TiNb (Pm-3m), (110)-oriented surface, 4.6 Å thick; MS0; work function 4.37 eV
L10 VRh, point defect Nb_Rh, 1-in-16 replacement; r2SCAN meta-GGA; electronic density of states near the Fermi level (within about 0.4 eV) 0.946 states/eV per atom
Zr4RuRh (P4/mmm); PET-OMAD-S (machine-learned potential); wavenumber of the lowest-lying optical phonon at the Brillouin zone centre (negative if imaginary) 73.81 cm-1
Ba4TiRu3O12 (R-3m), point defect La_Ba (site 2 of 2), 1-in-8 replacement; HSEsol; net μ_spin per cell 7 μ_B; largest atomic spin magnetic moment 1.230 μ_B